Computed values

HfCo2 (space group #227), Mo_Co, 1 out of 16 | DFT (PBEsol) | electronic density of states near the Fermi level (within about 0.4 eV) 1.246 states/eV per atom